Computed values

* clean W(110) vs. a-Si3N4, σ(NH2) = 4.3 nm⁻², σ(NH) = 4.3 nm⁻², initial uptake of Mo(CO)6 after the inhibitor trimethoxy(propyl)silane (100 Pa; a layer with a one-molecule gap in each cell wherever it stays), p_precursor = 10 Pa: transition-state theory on r2SCAN+rVV10 (no better than guessing on published processes) (remark: this method missed its lab check on sticking probabilities; first steps on ideal surfaces, not a film's selectivity; one patch of a glass that a learned potential made; the slab has a lower form; this approach missed its lab check on selectivity) orders of magnitude by which uptake on W(110) is faster than on Si3N4 at 150 °C 11.8